Calculated properties

We ran r2SCAN on the (01-18) facet of Zr3YN4 in R-3m, No. 166 and found that its surface energy is 1.48 J/m².
When the (101) surface of CuHgSiPS2 in P21 is calculated with r2SCAN, the surface energy is 0.27 J/m².
When the (01-12) facet of NaFeCO6Se in R3, No. 146 is calculated with r²SCAN+U, the surface energy is 0.33 J/m².
We ran r2SCAN on the (132) facet of Sn2InCuPt2Ti3 in Imm2, No. 44 (remark: may be polar) and found that its surface energy is 1.82 J/m².